DFT results

compound  symmetry  case  method  result
CaPbHfZrO6  Cm  -  r²SCAN+rVV10  volume per atom 13.4 Å³/atom
Mg3Ca  Pm-3m  -  GGA-PBEsol  VRH Poisson's ratio 0.266; polycrystalline longitudinal elastic wave velocity v_l 5.503 km/s; aggregate shear-wave velocity V_S 3.108 km/s; Θ_D (elastic) 345.6 K
Y2ZnIn  Fm-3m  +1.5% equibiaxial strain in (110), other strain components zero  CHGNet 0.3.0 (machine-learned potential)  lowest zone-center optical phonon frequency (negative if imaginary) 44.80 cm-1
Mg2HgSSe2  P3m1  -  HSE06  calculated direct band gap 1.565 eV; directionally averaged hole effective mass (harmonic mean) 0.340 m_e